DFT results

When a (010) slab of RbO2 (rubidium hyperoxide) (space group C2/c, no. 15) (4.5 Å thick film) is calculated with hybrid DFT (HSE06) (remark: doubtful), the calculated band gap Eg is 0.78 eV.
We ran DFT (LDA) on a (010) slab of MgCN2 (magnesium carbodiimide) (space group Pnma, no. 62) (8.1 Å thick film) and found that its calculated band gap Eg is 3.46 eV.
We ran HISS on a (110) film of Sr2Au2Bi (about 14 Å thick (on the ordered crystal's own axes), with Ca for the outermost Sr) and found that its calculated band gap Eg is 0.00 eV.
When a (110) slab of intermetallic Ca4Mg (space group I4/m, no. 87) (6.8 Å thick film) is calculated with hybrid DFT (HSE06), the calculated band gap Eg is 0.00 eV.